Simulation summary

PET-OMat-S (machine-learned potential) gives a 2D form of LaTe<sub>3</sub> in Cmcm (1-layer slab) (remark: doubtful: it includes the strain energy of another functional's geometry) an E<sub>f</sub> of -1.08 eV per atom.
r2SCAN gives the (11-20) surface of Al2PAs in R3m (9.9 Å film) an EA of 4.62 eV.
LDA predicts that mercury substituting for sodium in NaNCO in R3m (1 out of 8) has a lattice parameter a of 3.522 Å, a c of 15.07 Å, a mean dopant–neighbour distance over the 6 closest atoms of 2.618 Å and a relative variation of the volume per atom of 3.754 %.
revPBE predicts that carbon substituting for nitrogen (next to 1 Ge and 2 Si) in ordered Ge<sub>0.5</sub>Si<sub>2.5</sub>N<sub>4</sub> in I-4 (1 out of 16) has a total spin moment per cell of 1 μB and a largest atomic spin magnetic moment of 0.521 μB.